First-principles data

rVV10 gives TaBS [R-3m] (on the lattice of TaBSe) a wavenumber of the lowest-lying optical phonon at the Brillouin zone centre (negative if imaginary) of 100.7 1/cm.